First-principles data

rev-vdW-DF2 gives In in place of one Pt atom 1.0 Å below the Si-terminated PtSi(011) surface (axes b < a < c, In relaxes off the site) a height of In above the clean surface's top atoms of 0.78 Å, a displacement of In from the lattice site of 1.97 Å, a distance from In to the nearest Pt of 2.91 Å, a distance from In to the nearest Si of 3.00 Å, a Bader charge of In of 0.47 e and a largest displacement of a host atom of 0.34 Å.
rev-vdW-DF2 predicts that In_Al in Al₃Ti(110) (Al-terminated, top-plane site) has a height of In above the clean surface's top atoms of 0.29 Å, a displacement of In from the lattice site of 0.29 Å, a distance from In to the nearest Al of 2.78 Å, a distance from In to the nearest Ti of 2.99 Å, a Bader charge of In of -0.56 e and a largest displacement of a host atom of 0.06 Å.
rev-vdW-DF2 gives one indium atom incorporated at the ruthenium lattice site 2.2 Å below the ruthenium/silicon-terminated (110) surface of RuSi with the CsCl-type structure a height of In above the clean surface's top atoms of -2.00 Å, a displacement of In from the lattice site of 0.21 Å, a distance from In to the nearest Si of 2.68 Å, a distance from In to the nearest Ru of 2.72 Å, a Bader charge of In of 0.48 e and a largest displacement of a host atom of 0.49 Å.
rev-vdW-DF2 gives In-doped Ru(0001) (one substitutional In in the topmost layer) a height of In above the clean surface's top atoms of 0.59 Å, a displacement of In from the lattice site of 0.59 Å, a distance from In to the nearest Ru of 2.84 Å, a Bader charge of In of 0.35 e and a largest displacement of a host atom of 0.07 Å.
rev-vdW-DF2 predicts that Ta(110) with one Ta atom 2.2 Å below the surface replaced by In has a height of In above the clean surface's top atoms of -2.27 Å, a displacement of In from the lattice site of 0.03 Å, a distance from In to the nearest Ta of 2.91 Å, a Bader charge of In of -0.43 e and a largest displacement of a host atom of 0.11 Å.
rev-vdW-DF2 predicts that substitutional In at a top-layer Al site of the Al/Co-terminated CoAl(110) surface has a height of In above the clean surface's top atoms of 0.49 Å, a displacement of In from the lattice site of 0.49 Å, a distance from In to the nearest Co of 2.59 Å, a distance from In to the nearest Al of 2.90 Å, a Bader charge of In of 0.20 e and a largest displacement of a host atom of 0.05 Å.
rev-vdW-DF2 predicts that a single In-for-Co substitution 3.0 Å under the mixed Co–Si termination of CoSi(100) (remark: metastable, as a structure with a displaced host atom lies over 1 eV lower) has a height of In above the clean surface's top atoms of -2.81 Å, a displacement of In from the lattice site of 0.26 Å, a distance from In to the nearest Co of 2.56 Å, a distance from In to the nearest Si of 2.57 Å, a Bader charge of In of 0.40 e and a largest displacement of a host atom of 0.57 Å.
rev-vdW-DF2 gives substitutional In on one Al site 4.7 Å below the Al-terminated θ-CuAl₂(001) surface a height of In above the clean surface's top atoms of -4.66 Å, a displacement of In from the lattice site of 0.10 Å, a distance from In to the nearest Cu of 2.67 Å, a distance from In to the nearest Al of 2.80 Å, a Bader charge of In of -0.13 e and a largest displacement of a host atom of 0.18 Å.